Simulation summary

crystal & space group & system & theory & density [g/cm³] & cohesive energy [eV/atom] \\
\hline
SrSnTa$_{2}$O$_{8}$ & #15 & spin-restricted & r²SCAN+rVV10 & 7.66 & 6.70 \\